Computed values

PW91 run on triclinic AsCrCsPTe7 (P1) (remark: doubtful: it includes the strain energy of another functional's geometry) finished: mixing energy relative to CsCrP2Te7 and CsCrAs2Te7 in the C2 structure = 0.433 meV atom⁻¹